Simulation summary

LaGa3Al4O12 (space group Cm, No. 8); WC (remark: doubtful: it includes the strain energy of another functional's geometry); ΔE_mix vs. P21/m LaAlO3 and P21/m GaAlO3: 82.79 meV per atom